compound & space group & functional & density [g/cm3] & nearest-neighbor distance averaged over all atoms [Å] & cell parameter a [Å] & c-axis lattice parameter [Å] & ⟨d⟩ from the Sb site to its 14 NNs [Å] \\
\hline
Au$_{2}$CuSb & P4/mmm & DFT-r2SCAN & 13.11 & 2.791 & 3.190 & 7.211 & 3.209 \\